Compound  System  Method  Remark  Bader charge of the attacked Na [e]  Bader charge of the leaving O [e]
amorphous Na2Si2O5  reaction Na-O + NH3 → Na-NH2 + H-O of one molecule with one Na-O bond, at one 2.24 Å bond picked as typical, with the attacked Na bonded to 5 O, and the leaving O to 1 Si and 3 Na at angles of 86°, 116° and 120° to the bond, before the molecule comes  r2SCAN+rVV10  a learned potential made the glass  0.88  -1.61